With HSE06, we obtain for the (100) face of tetragonal Ag<sub>2</sub>HgSiSe<sub>4</sub> [No. 121] (11.7 Å film) a computed electronic band gap of 1.6 eV.

With MACE-MPA-0 (machine-learned potential), we obtain for tetragonal Ge<sub>3</sub>Si<sub>2</sub>C [No. 119] a single-crystal elastic constant C44 of 61.13 GPa, a Poisson's ratio (Voigt–Reuss–Hill average) of 0.324, a Vickers hardness H<sub>V</sub> from an empirical formula of 5.960 GPa, a longitudinal sound velocity v<sub>l</sub> (polycrystalline) of 5.845 km/s, a speed of sound (shear waves, polycrystal) of 2.982 km/s and a Debye temperature from elastic constants of 380.7 K.

Calculations on tetragonal SrMnNiGe<sub>2</sub> [No. 119] with PET-OMat-S (machine-learned potential) yield an arithmetic mean of the Voigt and Reuss shear moduli of 48.62 GPa, a Young's modulus (Voigt–Reuss–Hill average) of 113.7 GPa, a single-crystal elastic constant C11 of 143.5 GPa, a single-crystal elastic constant C12 of 14.40 GPa, a single-crystal elastic constant C13 of 33.78 GPa and a single-crystal elastic constant C33 of 76.63 GPa.

With PBE0, we obtain for Pb2Ta2O7 [C2/m] a computed electronic band gap of 4.9 eV.

Calculations on the (101) face of tetragonal InGa<sub>2</sub>Te<sub>4</sub> [No. 121] (10.9 Å film) with r²SCAN yield an ionization energy of 5.0 eV.

With optB86b-vdW, we obtain for the (010) face of orthorhombic Sc<sub>2</sub>SbBi [No. 57] (10.8 Å film) a density of electronic states g(E) within roughly 0.2 eV on either side of the Fermi level of 0.221 states/eV per atom.

With PBEsol, we obtain for a substitutional indium impurity at the niobium site (In<sub>Nb</sub>) in ilmenite-type LiNbO<sub>3</sub> (1 in 8) a M<sub>tot</sub> per cell of 2 μ_B and a maximum local spin moment of 0.349 μ_B.

Measurements on CaO (Fm-3m) find a band gap of 6.9 eV (direct, optical). With HISS, we obtain for CaO a computed widest band gap in the vicinity of the Fermi level of 6.193 eV and a computed ε(lowest unoccupied) − ε(highest occupied) of 6.193 eV.

With PBEsol, we obtain for a neutral germanium monovacancy (V<sub>Ge</sub>) (site 1 of 2) in 4H-GeC [No. 186] (32-atom cell, Ge-rich) an E<sub>f</sub> of 6.4 eV.

Calculations on the (010) face of bowieite (Rh<sub>2</sub>S<sub>3</sub>) (11.9 Å film) with r²SCAN yield an electron affinity (EA) of 5.6 eV.

Calculations on a substitutional bismuth impurity at the tellurium site (Bi<sub>Te</sub>) (site 5 of 5) in trigonal Zr<sub>4</sub>SnSe<sub>5</sub>Te<sub>5</sub> [No. 156] (1 in 15) with rVV10 yield an energy of substitution of 1.6 eV.

With HSE12s, we obtain for a neutral Ti-on-S antisite (4-fold site) in a sheet of TiS3 (32-atom cell) (remark: doubtful) an ionization energy of 6.5 eV.